Computed values

With optB86b-vdW, we obtain for the (0001) surface of Ir2CoAl4 (R-3m) (6.6 Å film) a work function of 4.49 eV.